Calculated properties

Compound; System; Theory; Remark; Result
Y₂O₃ in non-crystalline form; one N2 molecule, at one cell's bottleneck, centred 1.82 Å from the nearest atom of the undisturbed glass, closest contact N to O 2.18 Å; rev-vdW-DF2 on r²SCAN+rVV10 geometries; "not checked against measurements; a learned potential made the glass; bonds of the glass change; the gas is partly an ion, which semilocal DFT favours; a lower path may be missing"; "E_a for permeation (highest transition state on the easiest route through the glass vs. the free gas) 3.21 eV; diffusion barrier (highest point on the lowest-barrier path through the glass, relative to the lowest-energy site) 2.37 eV"
OSG (SiCOH) with one methyl group per Si atom (modeled as Si₂₂C₂₂O₃₃H₆₆); one NO molecule, at one cell's bottleneck, centred 1.68 Å from the nearest atom of the undisturbed glass, closest contact O to H 2.50 Å; rev-vdW-DF2 on r²SCAN+rVV10 geometries; "not checked against measurements; the glass is a bond-switching model; the search can miss sites where the gas takes an electron or reacts; what the saddle joins is unconfirmed; one of the path's saddles is unconfirmed, so the barrier may be too low; a lower path may be missing; the top is approximate, as no saddle converged"; "E_a for permeation (highest transition state on the easiest route through the glass vs. the free gas) 0.13 eV; diffusion barrier (highest point on the lowest-barrier path through the glass, relative to the lowest-energy site) 0.39 eV"
amorphous GeO2; one triplet O2 molecule, at one cell's bottleneck, in a ring of 8 Ge and 8 O atoms, centred 2.1 Å from the nearest atom of the undisturbed glass, closest contact O to O 2.54 Å; r²SCAN on r²SCAN+rVV10 geometries; "not checked against measurements; a learned potential made the glass; the search can miss sites where the gas takes an electron or reacts"; "E_a for permeation (highest transition state on the easiest route through the glass vs. the free gas) 0.65 eV; diffusion barrier (highest point on the lowest-barrier path through the glass, relative to the lowest-energy site) 0.75 eV"
LaAlO₃ in non-crystalline form; one N2 molecule, at one cell's bottleneck, centred 1.47 Å from the nearest atom of the undisturbed glass, closest contact N to O 2.46 Å; r²SCAN on r²SCAN+rVV10 geometries; "not checked against measurements; a learned potential made the glass; bonds of the glass change; the gas only turns or shifts at the saddle; one of the path's saddles is unconfirmed, so the barrier may be too low; a lower path may be missing"; "E_a for permeation (highest transition state on the easiest route through the glass vs. the free gas) 3.23 eV; diffusion barrier (highest point on the lowest-barrier path through the glass, relative to the lowest-energy site) 2.33 eV"
borosilicate glass with four B to 15 Si (modelled as Si30B8O72); one triplet O2 molecule; r²SCAN on r²SCAN+rVV10 geometries; "not checked against measurements; the glass is a bond-switching model; the search can miss sites where the gas takes an electron or reacts"; "median permeation activation energy E_P (5 cells, maximum along the most favorable pathway through the glass, measured from the free gas) 0.73 eV; migration barrier from the lowest-energy site to the highest saddle point on the most favorable path through the glass, median across 5 simulation cells 0.84 eV"
Ga₂O₃ in non-crystalline form; one triplet O2 molecule; r²SCAN+rVV10; "not checked against measurements; a learned potential made the glass; the search can miss sites where the gas takes an electron or reacts; in some cells the gas only turns or shifts at the saddle, or the gas is partly an ion, which semilocal DFT favours, or some of the gas's spin passes to the glass, or the barrier is only a lower bound for its path, or a lower path may be missing"; "median permeation activation energy E_P (5 cells, maximum along the most favorable pathway through the glass, measured from the free gas) 3.04 eV; ZPE-corrected permeation barrier (highest point on the lowest-barrier path through the glass, relative to the free gas, median of 5 cells) 3.09 eV; migration barrier from the lowest-energy site to the highest saddle point on the most favorable path through the glass, median across 5 simulation cells 2.50 eV; diffusion activation barrier E_D with zero-point vibrational energy (deepest well to the highest point on the easiest path through the amorphous matrix, median for 5 cells) 2.50 eV"
ZrSiO₄ in non-crystalline form; one Kr atom, at one cell's bottleneck, centred 1.65 Å from the nearest atom of the undisturbed glass, closest contact Kr to O 2.58 Å; rev-vdW-DF2 on r²SCAN+rVV10 geometries; "not checked against measurements; a learned potential made the glass; bonds of the glass change; what the saddle joins is unconfirmed"; "E_a for permeation (highest transition state on the easiest route through the glass vs. the free gas) 3.79 eV; diffusion barrier (highest point on the lowest-barrier path through the glass, relative to the lowest-energy site) 3.69 eV"
As₂Se₃ in non-crystalline form; one NO molecule, at one cell's bottleneck, centred 1.89 Å from the nearest atom of the undisturbed glass, closest contact N to As 2.17 Å; r²SCAN on r²SCAN+rVV10 geometries; "not checked against measurements; a learned potential made the glass; the search can miss sites where the gas takes an electron or reacts; what the saddle joins is unconfirmed; the gas is partly an ion, which semilocal DFT favours"; "E_a for permeation (highest transition state on the easiest route through the glass vs. the free gas) 0.76 eV; diffusion barrier (highest point on the lowest-barrier path through the glass, relative to the lowest-energy site) 0.86 eV"